PBEsol predicts that Mg<sub>2</sub>OsH<sub>6</sub> (space group #225) has a static permittivity of 16.2.